Simulation summary

crystal; symmetry; theory; result
AlNi4Ca2Si3; No. 115; DFT (r2SCAN); "plasma frequency ωp 4.61 eV; √⟨v_F²⟩ 4.55 ×10⁵ m/s; ρ·λ 10.9 ×10⁻¹⁶ Ω m²; lowest Drude plasma frequency 3.78 eV; largest principal value of ωp 4.97 eV; best-axis ρλ 9.07 ×10⁻¹⁶ Ω m²"
Co21Re2B6; No. 225; DFT (r2SCAN); "R(450 nm) 55 %; R(550 nm) 59 %; R(633 nm) 61 %; R(650 nm) 61 %"
Zr2C; No. 164; DFT (r2SCAN); "color coordinate L* 70; a* (CIELAB colour) 7; CIELAB b* 7; C* 10"
TcH6F12; No. 148; r²SCAN+rVV10 shifted to the HSE06 gap; "calculated absorption onset energy minus bandgap 0.02 eV; absorption threshold for vertical transitions at α = 10 μm⁻¹ 4.81 eV; direct contribution to the absorption coefficient at 589 nm 2.9 per μm; photovoltaic efficiency limit of a 0.5 μm film from direct optical transitions 2.6 %"